DFT (r2SCAN) predicts that orthorhombic La2BaO4 in Cmcm, orthorhombic (+0.75% uniaxial strain along [100]) has a distance from lanthanum to the furthest atom in its first coordination sphere of 2.570 Å and an avg. transverse strain εT of -0.184 %.
DFT (r2SCAN) predicts that monoclinic Al3Pd4La in C2/m, monoclinic (-1% biaxial strain in the (0001) plane) has a distance from lanthanum to the furthest atom in its first coordination sphere of 3.151 Å and a strain along the (0001) plane normal of 1.050 %.
DFT (r2SCAN) predicts that orthorhombic lanthanum cuprate in Cmce, orthorhombic (+1.5% biaxial strain in the (001) plane) has a distance from lanthanum to the furthest atom in its first coordination sphere of 2.775 Å and a strain along the (001) plane normal of -1.798 %.
DFT (r2SCAN) predicts that monoclinic Ga2CuPt4La in C2/m, monoclinic (-0.75% biaxial strain in the (001) plane) has a distance from lanthanum to the furthest atom in its first coordination sphere of 3.115 Å and a strain along the (001) plane normal of 0.818 %.
hybrid DFT (HSE06) gives orthorhombic lanthanum yttrium oxide in Imma, orthorhombic (+2% biaxial strain in the (100) plane) a distance from lanthanum to the furthest atom in its first coordination sphere of 2.469 Å and a strain along the (100) plane normal of -1.585 %.
DFT (r2SCAN) predicts that La2FeRhGe4 in Amm2 (+0.75% biaxial strain in the (010) plane) has a distance from lanthanum to the furthest atom in its first coordination sphere of 3.737 Å and a strain along the (010) plane normal of -0.590 %.
hybrid DFT (HSE06) gives monoclinic YLa7O12 in Pm, monoclinic (-0.8% biaxial strain in the (001) plane) a distance from lanthanum to the furthest atom in its first coordination sphere of 2.899 Å and a strain along the (001) plane normal of 0.635 %.
hybrid DFT (HSE06) gives monoclinic MoLaN3 in P21/m, monoclinic (-2% biaxial strain in the (001) plane) a distance from lanthanum to the furthest atom in its first coordination sphere of 2.514 Å.
DFT (r2SCAN) predicts that orthorhombic NiLa2Sb in Pnma, orthorhombic (+1% uniaxial strain along [001]) has a distance from lanthanum to the furthest atom in its first coordination sphere of 2.994 Å and an avg. transverse strain εT of -0.289 %.
hybrid DFT (HSE06) gives monoclinic TaLaBa2O6 in P21/c, monoclinic (+1.2% biaxial strain in the (010) plane) a distance from lanthanum to the furthest atom in its first coordination sphere of 2.424 Å and a strain along the (010) plane normal of -1.095 %.
DFT (r2SCAN) gives monoclinic Cu2La3Ge4 in C2/m, monoclinic (-1.2% uniaxial strain along [100]) a distance from lanthanum to the furthest atom in its first coordination sphere of 3.327 Å and an avg. transverse strain εT of 0.259 %.
hybrid DFT (HSE06) gives monoclinic La3AsS3 in P21/m, monoclinic (+1.6% uniaxial strain along [001]) a distance from lanthanum to the furthest atom in its first coordination sphere of 3.195 Å and an avg. transverse strain εT of -0.425 %.
DFT (r2SCAN) gives NaLa2TaO6 in P21/c (+1.6% biaxial strain in the (100) plane) a distance from lanthanum to the furthest atom in its first coordination sphere of 2.874 Å and a strain along the (100) plane normal of -1.116 %.
DFT (r2SCAN) predicts that orthorhombic La4Ge2SSe in Cmmm, orthorhombic (at 2 GPa) has a distance from lanthanum to the furthest atom in its first coordination sphere of 3.080 Å and a ΔV/V of -2.825 %.
DFT (r2SCAN) gives monoclinic IrLa4SeS2 in P2/m, monoclinic (-2.4% uniaxial strain along [001]) a distance from lanthanum to the furthest atom in its first coordination sphere of 3.085 Å and an avg. transverse strain εT of 0.696 %.
DFT (r2SCAN) gives orthorhombic CuLaBaS2Se in Cmcm, orthorhombic (+3% biaxial strain in the (100) plane) a distance from lanthanum to the furthest atom in its first coordination sphere of 3.064 Å and a strain along the (100) plane normal of -1.266 %.
DFT (r2SCAN) predicts that orthorhombic CuLaSrS3 in Cmcm, orthorhombic (+0.8% uniaxial strain along [010]) has a distance from lanthanum to the furthest atom in its first coordination sphere of 2.885 Å and an avg. transverse strain εT of -0.204 %.
DFT (r2SCAN) predicts that monoclinic AgCoLa2 in P21/m, monoclinic (+1.5% uniaxial strain along [010]) has a distance from lanthanum to the furthest atom in its first coordination sphere of 3.005 Å.
DFT (r2SCAN) gives monoclinic La6GeTe3S2 in C2/m, monoclinic (-1.2% uniaxial strain along [010]) a distance from lanthanum to the furthest atom in its first coordination sphere of 3.284 Å and an avg. transverse strain εT of 0.363 %.
DFT (r2SCAN) gives LiLa2RuO6 in P21/c (+1.2% biaxial strain in the (001) plane) a distance from lanthanum to the furthest atom in its first coordination sphere of 2.735 Å and a strain along the (001) plane normal of -0.893 %.
hybrid DFT (HSE06) predicts that orthorhombic TiLa3O4Cl5 in Pnma, orthorhombic has a distance from lanthanum to the furthest atom in its first coordination sphere of 2.292 Å.
DFT-PBEsol gives orthorhombic In2Ce2La in Imm2, orthorhombic (+1.6% uniaxial strain along [100]) a distance from lanthanum to the furthest atom in its first coordination sphere of 3.842 Å and an avg. transverse strain εT of -0.691 %.
DFT (r2SCAN) predicts that La4GeSi3 in Pmm2 (-0.75% biaxial strain in the (001) plane) has a distance from lanthanum to the furthest atom in its first coordination sphere of 3.330 Å and a strain along the (001) plane normal of 0.437 %.